Calculated properties

1. tetragonal Ba$_2$BiCu$_3$O$_6$ [P4/mmm], (101) surface plane, 3.7 Å thin film: r2SCAN+rVV10 surface energy σ 1.06 J/m2
2. SrRu2SiP [I4mm], (100) surface, 4.1 Å film: HSE06 workfunction 3.92 eV
3. MgGeO3 [P21/m], sheet, 2 layers: HSE06+D3 ionisation energy 9.15 eV
4. BiSAt [P21/m], Te substituting for At, 1 in 8: r2SCAN+D3(BJ) total magnetic moment per cell 1 Bohr magnetons, highest spin moment of any atom 0.316 Bohr magnetons
5. BaEuH2Cl2 [Imma]: B3PW91 net magnetic moment μ 1.17 μB per atom
6. Au3Cd5 [C2/c], Zn substituting for Cd (6-fold site), 1 in 20: PET-OMat-S (machine-learned potential) substitution energy E$_{sub}$ -0.08 eV
7. orthorhombic Mo$_5$N$_4$Ti$_2$V [Pmm2], neutral titanium-on-molybdenum antisite (site 1 of 5), calculated in a cell of 24 atoms: SG4 DOS near E$_F$ (about ±0.4 eV) 0.556 states/eV per atom
8. hexagonal CaIrSn [P$\bar{6}$2m], (10$\bar{1}$0) surface plane, 6.2 Å thin film: HSE06 (remark: doubtful: it includes the strain energy of another functional's geometry) surface energy σ 1.10 J/m2
9. tetragonal CaO$_2$Sr [P4/mmm], neutral oxygen-site vacancy (next to 4 Ca and 2 Sr), calculated in a cell of 32 atoms: GGA-PBEsol theoretical largest gap near E$_F$ 2.384 eV, theoretical ε(lowest unoccupied) − ε(highest occupied) 0.329 eV
10. HfSnS4 [P3m1], Lu substituting for Hf (site 1 of 2), 1 in 6: HSE06+D3(BJ) (remark: doubtful: the k-mesh, or the interpolation on it, may be too coarse) theoretical largest gap near E$_F$ 1.661 eV
11. MgBeCd2Te4 [Cm], (010) surface, 8.8 Å film: r²SCAN surface energy σ 0.26 J/m2
12. Ba4CuAgAu2O8 [I4/mmm]: LDA (remark: doubtful: it includes the strain energy of another functional's geometry) ΔH$_{mix}$ relative to Ba$_2$CuAuO$_4$ (P4/mmm) and Ba$_2$AgAuO$_4$ (P4/mmm) -6.090 meV per atom
13. Ir3WO8 [Immm]: vdW-DF-C09 theoretical E$_{gap}$ 0.00 eV
14. rhombohedral CuGdO$_2$ [R$\bar{3}$m]: SevenNet-l3i5 (machine-learned potential) lowest zone-center optical phonon frequency (negative if imaginary) 108.8 cm^-1
15. monoclinic AlNi$_4$SbZr$_2$ [C2/m]: r2SCAN+rVV10 DOS near E$_F$ (about ±0.4 eV) 0.502 states/eV per atom
16. cubic NbO$_6$RuSr$_2$ [Fm$\bar{3}$m], palladium incorporated on the ruthenium sublattice, sublattice concentration 1/4: GGA-PBEsol DOS near E$_F$ (about ±0.4 eV) 0.422 states/eV per atom, near-E$_F$ spin polarization -4.09 %, total magnetic moment per cell 0.401 Bohr magnetons, highest spin moment of any atom 0.106 Bohr magnetons
17. BeCN2 [I-42d], (110) surface, 10.9 Å film: r2SCAN+D4 (remark: doubtful: it includes the strain energy of another functional's geometry) surface energy σ 0.44 J/m2
18. cubic HfMgPtZn [F$\bar{4}$3m], neutral nitrogen at an interstitial site, 32-atom cell, μ$_i$ = μ$_i$(pure element): PET-OMat-S (machine-learned potential) formation energy -0.40 eV
19. triclinic Cd$_7$MgS$_4$Se$_4$ [P1], indium incorporated on the cadmium sublattice (site 2 of 7), sublattice concentration 1/14: GGA-PBEsol substitution energy E$_{sub}$ 0.83 eV
20. trigonal Cl$_2$IK$_3$ [P$\bar{3}$m1], (11$\bar{2}$0) surface plane, 11.4 Å thin film: GGA-PBEsol ionisation energy 5.26 eV
21. tetragonal GeO$_6$Ti$_2$ [P4$_2$/mnm], (001) surface plane, 17.6 Å thin film: TASK electron affinity 3.75 eV
22. rhombohedral Ca$_4$N$_8$TaZr$_3$ [R$\bar{3}$m], arsenic incorporated on the nitrogen sublattice (next to 3 Ca and 3 Zr), sublattice concentration 1/16: r2SCAN+D3(BJ) DOS near E$_F$ (about ±0.4 eV) 0.139 states/eV per atom
23. orthorhombic Li$_5$N$_4$Re [Pmmn], technetium incorporated on the rhenium sublattice, sublattice concentration 1/4: HSE06 theoretical largest gap near E$_F$ 3.710 eV, theoretical ε(lowest unoccupied) − ε(highest occupied) 3.710 eV
24. monoclinic BiS$_2$Sc [C2/c]: GGA-PBEsol cell length a 16.84 Å, lattice constant b 3.636 Å, lattice constant c 6.294 Å, volumetric mass density 5.525 g/cc, avg. NN distance r$_{NN}$ 2.588 Å, ∠(a, c) of the conventional cell 97.12 degrees